Relaxed structures from a DFT study of these cases:
- an O vacancy with added H near the interface of monoclinic HfO2(001) on amorphous SiO2
- an O vacancy near the interface of monoclinic HfO2(001) on amorphous SiO2

They can include metastable forms and reference structures, such as a clean host or a free molecule. Learned potentials proposed many of the starting structures, and made any amorphous part.

A periodic cell (HHf50O177Si39, charge -1), relaxed in HSE06:
267
Lattice="11.4649 0 0 0.1224 11.5557 0 0 0 26.6217" pbc="T T T"
O 10.508 1.837 0.132
O 0.525 4.087 0.078
O 2.889 8.648 0.13
O 7.947 8.827 0.107
O 3.468 11.335 0.106
O 1.176 6.746 0.23
O 6.2 4.158 0.317
O 2.802 2.31 0.529
O 9.636 5.324 0.506
O 0.602 9.323 0.545
O 7.478 0.267 0.631
Hf 5.712 11.418 0.69
O 5.445 7.028 0.807
Hf 3.536 6.789 1.018
Hf 10.01 9.025 0.998
Hf 0.801 2.242 1.245
Hf 7.789 4.497 1.271
Hf 9.141 0.797 1.436
Hf 4.762 3.203 1.398
Hf 0.14 5.597 1.602
Hf 2.43 10.116 1.585
Hf 6.831 8.005 1.694
O 1.217 0.329 1.796
O 8.341 2.695 1.832
O 3.643 4.893 1.774
O 5.874 9.752 1.9
O 10.642 7.363 2.014
O 5.496 1.459 2.361
O 10.151 10.702 2.425
O 7.761 6.185 2.468
O 0.933 3.79 2.558
O 3.309 8.38 2.598
O 8.634 8.686 2.734
O 10.844 1.757 2.753
O 6.329 4.03 2.834
O 1.72 6.29 2.804
O 3.88 10.98 2.806
O 10.341 5.129 3.229
O 8.165 0.572 3.302
O 3.587 2.869 3.252
O 1.273 9.759 3.295
O 5.924 7.612 3.515
Hf 0.237 0.019 3.683
Hf 7.173 2.311 3.709
Hf 2.652 4.632 3.708
Hf 9.518 6.991 3.733
Hf 4.868 9.373 3.775
Hf 3.998 1.07 4.058
Hf 8.692 10.318 4.134
Hf 10.888 3.365 4.175
Hf 6.348 5.709 4.188
Hf 1.794 7.947 4.157
O 1.964 0.815 4.414
O 8.884 3.051 4.517
O 4.35 5.43 4.465
O 6.685 10.055 4.481
O 11.249 7.585 4.577
O 5.896 1.342 5.051
O 1.338 3.655 5.106
O 8.247 5.959 5.109
O 10.579 10.572 5.08
O 3.671 8.278 5.17
O 11.178 1.485 5.345
O 6.638 3.803 5.385
O 2.095 6.097 5.395
O 8.987 8.419 5.389
O 4.415 10.747 5.372
O 3.63 2.038 5.932
O 10.526 4.412 5.945
O 1.395 8.978 5.941
O 8.313 11.326 5.948
O 5.991 6.615 6.057
Hf 1.623 1.745 6.304
Hf 6.314 10.991 6.331
Hf 8.513 4.079 6.353
Hf 3.959 6.386 6.373
Hf 10.882 8.663 6.374
Hf 5.357 2.77 6.738
Hf 9.936 0.441 6.759
Hf 0.806 5.078 6.791
Hf 7.723 7.398 6.809
Hf 3.135 9.683 6.774
O 2.138 11.451 7.033
O 4.382 4.54 7.096
O 6.756 9.177 7.13
O 9.012 2.262 7.155
O 11.359 6.886 7.231
O 6.253 1.065 7.694
O 1.682 3.366 7.702
O 8.591 5.694 7.735
O 10.923 10.306 7.696
O 4.042 7.979 7.758
O 0.131 1.31 7.94
O 7.062 3.645 7.972
O 2.481 5.925 8
O 4.816 10.549 7.97
O 9.404 8.237 8.07
O 2.066 9.339 8.531
O 8.871 0.111 8.572
O 4.37 2.48 8.574
O 11.171 4.718 8.585
O 6.717 7.109 8.666
Hf 7.936 1.903 8.933
Hf 1.125 11.141 8.923
Hf 3.371 4.236 8.959
Hf 5.7 8.866 8.996
Hf 10.304 6.564 9.061
Hf 4.741 0.626 9.347
Hf 0.189 2.896 9.361
Hf 7.128 5.263 9.38
Hf 2.56 7.556 9.435
Hf 9.439 9.87 9.47
O 2.738 0.416 9.585
O 5.149 4.971 9.754
O 7.432 9.578 9.804
O 9.653 2.472 9.892
O 0.577 7.069 9.938
O 6.673 0.891 10.323
O 2.037 3.219 10.271
O 9.009 5.457 10.312
O 4.483 7.769 10.34
O 11.343 10.096 10.285
O 0.463 0.995 10.515
O 7.339 3.403 10.531
O 2.916 5.615 10.592
O 5.147 10.264 10.599
O 9.758 7.961 10.8
O 4.397 1.629 11.124
O 2.17 8.724 11.059
O 11.272 3.921 11.203
O 9.068 10.951 11.255
O 6.819 6.214 11.435
Hf 2.323 1.327 11.514
Hf 9.254 3.809 11.458
Hf 4.806 5.989 11.572
Hf 7.063 10.504 11.668
Hf 0.24 8.222 11.769
Hf 6.203 2.241 11.868
Hf 1.582 4.653 12.003
Hf 3.77 9.481 12.04
Hf 10.927 11.44 12.022
O 2.739 11.1 12.121
Hf 8.43 7.114 12.427
O 5.246 4.04 12.465
O 1.565 6.718 12.549
O 7.525 8.842 12.505
O 2.684 3.037 12.764
O 8.115 2.76 12.874
O 4.248 7.533 12.905
O 11.323 9.798 12.877
O 7.121 0.597 13.001
O 0.735 1.192 13.028
O 9.323 5.041 13.041
O 10.535 7.1 13.227
O 5.242 10.673 13.158
O 3.391 5.322 13.252
Si 4.036 3.578 13.507
O 9.737 0.784 13.561
O 4.959 1.929 13.589
O 0.433 4.726 13.601
Si 2.826 6.982 13.591
O 2.339 8.806 13.661
Si 8.307 1.425 13.794
Si 10.598 5.586 13.921
Si 4.86 0.362 14.181
O 7.958 6.863 14.366
Si 0.314 1.637 14.598
O 3.339 0.267 14.684
O 3.893 3.636 15.084
O 2.481 7.072 15.215
Si 1.875 8.62 15.221
H 10.277 10.688 15.185
O 7.941 1.687 15.352
O 5.767 0.331 15.521
O 0.941 0.375 15.534
O 10.422 5.386 15.517
O 0.313 8.65 15.595
Si 8.103 7.387 15.864
O 9.133 8.63 15.89
Si 2.527 11.371 15.905
Si 10.462 9.52 16.017
O 2.576 9.763 16.114
Si 6.653 1.42 16.317
O 6.665 7.824 16.439
O 5.869 2.813 16.605
Si 4.49 3.667 16.559
O 4.678 5.227 16.898
O 8.641 6.338 17.007
Si 10.089 5.638 17.071
O 3.007 0.426 17.267
O 3.362 3.049 17.529
O 4.404 7.788 17.637
O 10.596 10.002 17.564
O 7.051 0.786 17.747
O 11.264 6.593 17.678
Si 5.935 8.334 17.764
O 6.192 9.916 17.844
Si 3.982 6.246 17.944
O 2.391 6.074 18.026
O 10.032 4.381 18.131
Si 2.926 1.685 18.255
Si 6.999 11.03 18.69
O 1.412 1.806 18.77
Si 0.985 6.353 18.752
Si 10.117 10.479 19.017
O 8.498 10.582 19.131
O 6.479 7.73 19.182
O 10.708 0.332 19.358
O 3.979 1.458 19.438
O 4.659 5.83 19.358
Si 10.63 4.257 19.657
O 0.552 5.095 19.676
O 1.162 7.656 19.666
Si 0.308 1.42 19.879
O 6.05 11.29 19.98
O 10.914 2.753 20.146
Si 5.947 6.491 20.065
O 10.674 9.406 20.101
O 7.166 5.459 20.258
O 1.801 10.029 20.476
Si 4.794 0.71 20.595
Si 0.661 8.868 20.569
O 9.627 4.868 20.771
O 1.118 0.901 21.202
O 5.67 1.803 21.382
Si 8.181 5.025 21.439
O 5.4 6.893 21.545
O 3.773 11.518 21.502
Si 2.18 11.172 21.572
O 7.636 3.601 22.049
O 5.126 4.254 22.011
O 0.552 8.419 22.122
Si 6.135 3.022 22.302
Si 4.987 5.754 22.615
O 8.214 6.199 22.582
O 1.742 10.566 23.03
O 3.511 5.89 23.189
Si 0.765 9.31 23.449
O 6.003 2.432 23.815
O 5.995 5.859 23.873
Si 7.398 6.624 23.935
O 10.803 9.816 23.984
O 7.131 8.185 24.229
O 10.147 0.698 24.356
O 11.214 2.992 24.447
O 1.738 4.609 24.402
O 8.303 10.41 24.508
O 3.517 1.442 24.6
Si 3.223 5.169 24.618
O 1.361 8.406 24.639
O 10.769 5.53 24.766
Si 9.826 10.764 24.827
Si 4.809 2.423 24.886
O 4.183 3.898 24.939
Si 0.342 4.353 25.091
Si 11.099 1.616 25.236
O 8.205 6.044 25.211
Si 7.29 9.411 25.296
O 1.139 1.091 25.697
O 5.966 10.204 25.721
O 3.436 6.188 25.787
Si 9.712 6.237 25.758
Si 2.775 1.105 26.003
O 10.161 7.742 26.016
Si 1.392 8.227 26.234
O 5.237 1.835 26.352
O 9.985 10.765 26.442
